{"compound": "net deposition reaction MoI4 (g) + 4⁄3 BH3 (g) -> Mo (s) + 4⁄3 BI3 (g) + 2 H2 (g)", "method": "RPBE//rev-vdW-DF2", "remark": "this method missed its lab check, putting depositions too far uphill", "ZPE-uncorrected reaction energy (electronic energies only) [eV]": -0.82, "ΔrG at 200 °C, pi = 1 bar for every gas [eV]": -1.29, "ΔrG at 300 °C, pi = 1 bar for every gas [eV]": -1.36, "ΔrG at 400 °C, pi = 1 bar for every gas [eV]": -1.43}
{"compound": "reaction Ru(Me-amd)2(CO)2(g) + 4 HCOOH(g) → Ru(s) + 4 HCN(g) + 10 CO(g) + 11 H2(g)", "system": "Me-amd: N,N'-dimethylacetamidinate", "method": "RPBE//rev-vdW-DF2", "remark": "this method missed its lab check, putting depositions too far uphill", "ZPE-uncorrected reaction energy (electronic energies only) [eV]": 16.20, "ΔrG at 200 °C, pi = 1 bar for every gas [eV]": -0.08, "ΔrG at 300 °C, pi = 1 bar for every gas [eV]": -2.83, "ΔrG at 400 °C, pi = 1 bar for every gas [eV]": -5.59}
{"compound": "the reaction Mo(N(CH3)2)4(g) + 2 SiH3N(CH3)2(g) → MoSi2(s) + 6 CH3NCH2(g) + 6 H2(g)", "method": "RPBE//rev-vdW-DF2", "remark": "this method missed its lab check, putting depositions too far uphill", "ZPE-uncorrected reaction energy (electronic energies only) [eV]": 3.32, "ΔrG at 200 °C, pi = 1 bar for every gas [eV]": -3.55, "ΔrG at 300 °C, pi = 1 bar for every gas [eV]": -4.74, "ΔrG at 400 °C, pi = 1 bar for every gas [eV]": -5.95}
{"compound": "the reaction Co(Me-amd)2(g) → Co(s) + 2 CH3NCNCH3(g) + C2H4(g) + H2(g)", "system": "Me-amd: N,N'-dimethylacetamidinate", "method": "RPBE//rev-vdW-DF2", "remark": "this method missed its lab check, putting depositions too far uphill", "ZPE-uncorrected reaction energy (electronic energies only) [eV]": 1.60, "ΔrG at 200 °C, pi = 1 bar for every gas [eV]": -0.85, "ΔrG at 300 °C, pi = 1 bar for every gas [eV]": -1.29, "ΔrG at 400 °C, pi = 1 bar for every gas [eV]": -1.73}
{"compound": "reaction 3 IrF6(g) + 11/2 SiH2Cl2(g) → Ir3Si(s) + 9/2 SiF4(g) + 11 HCl(g)", "method": "r²SCAN+rVV10//rev-vdW-DF2", "remark": "this method missed its lab check, putting depositions too far uphill", "ZPE-uncorrected reaction energy (electronic energies only) [eV]": -35.22, "ΔrG at 200 °C, pi = 1 bar for every gas [eV]": -39.30, "ΔrG at 300 °C, pi = 1 bar for every gas [eV]": -40.12, "ΔrG at 400 °C, pi = 1 bar for every gas [eV]": -40.94}
{"compound": "the reaction Ir(C2H4)2(acac)(g) + 5/2 H2(g) → Ir(s) + 2 C2H4(g) + 2 CO(g) + 3 CH4(g)", "system": "acac: acetylacetonate", "method": "r²SCAN+rVV10//rev-vdW-DF2", "remark": "this method missed its lab check, putting depositions too far uphill", "ZPE-uncorrected reaction energy (electronic energies only) [eV]": -0.25, "ΔrG at 200 °C, pi = 1 bar for every gas [eV]": -3.02, "ΔrG at 300 °C, pi = 1 bar for every gas [eV]": -3.60, "ΔrG at 400 °C, pi = 1 bar for every gas [eV]": -4.17}
{"compound": "the reaction [RhCl(PF3)2]2(g) → 2 Rh(s) + 4 PF3(g) + Cl2(g)", "method": "RPBE//rev-vdW-DF2", "remark": "this method missed its lab check, putting depositions too far uphill", "ZPE-uncorrected reaction energy (electronic energies only) [eV]": 3.63, "ΔrG at 200 °C, pi = 1 bar for every gas [eV]": 0.31, "ΔrG at 300 °C, pi = 1 bar for every gas [eV]": -0.31, "ΔrG at 400 °C, pi = 1 bar for every gas [eV]": -0.91}
{"compound": "reaction Rh(CH2CHCHCH2)Cp(g) → Rh(s) + 25/4 C(s) + 11/4 CH4(g)", "method": "RPBE//rev-vdW-DF2", "remark": "this method missed its lab check, putting depositions too far uphill", "ZPE-uncorrected reaction energy (electronic energies only) [eV]": -3.77, "ΔrG at 200 °C, pi = 1 bar for every gas [eV]": -4.73, "ΔrG at 300 °C, pi = 1 bar for every gas [eV]": -4.91, "ΔrG at 400 °C, pi = 1 bar for every gas [eV]": -5.08}